Q: What does PBEsol ΔSCF on HSE06+D3(BJ) geometries give for an Al atom (bonded to 5 O at 1.83 to 1.99 Å; 1.8 Å from the defect's centre; 2.2 Å into the amorphous Al2O3 from the interface) at an O dangling bond (backed by one Al) (charge -1; 1.4 Å into the amorphous Al2O3 from the interface) in a stack of amorphous Al2O3 film on a monolayer of WSe2 (remark: atoms' shifts narrowly missed their lab check; one small model of the interface; includes a wider rearrangement of the stack; a bond of the stack has broken; the frozen core made Al's shifts 12% off in test molecules)?
A: The XPS binding-energy shift of Al 2p from the same atom's defect-free value is 0.08 eV, the Al 2p core-level shift in the initial-state approximation, with respect to the same atom in the absence of the defect is 0.17 eV and the Al 2p chemical shift due to final-state effects, relative to the same atom in the defect-free system is -0.09 eV.

Q: What does PBEsol ΔSCF on HSE06 geometries give for an Al atom (bonded to 4 O at 1.73 to 1.81 Å; 2.2 Å from the defect's centre; 2.6 Å into the amorphous Al2O3 from the interface at the Ga face (0001) of Al0.25Ga0.75N) at an O vacancy (charge +2; 3.0 Å into the amorphous Al2O3 from the interface at the Ga face (0001) of Al0.25Ga0.75N) in a stack of Al2O3-covered Al0.25Ga0.75N(0001) (remark: atoms' shifts narrowly missed their lab check; one small model of the interface; the glass has partly ordered; the frozen core made Al's shifts 12% off in test molecules; includes this model's interface dipole)?
A: The Al 2p BE shift (reference: mean line position inside defect-free Al0.25Ga0.75N) is 1.60 eV, the initial-state (IS) core-level shift ΔE_IS of Al 2p, with the mean binding energy inside the defect-free Al0.25Ga0.75N taken as zero is 0.98 eV and the contribution of final-state effects to the aluminum 2p XPS peak shift from the mean position inside the Al0.25Ga0.75N without the defect is 0.62 eV.